Calculated properties

Calculations on In2ScLaO6 (R-3, No. 148) ([11-20] axis strained uniaxially by -0.8%) with PBEsol yield an ε_s of 16.2.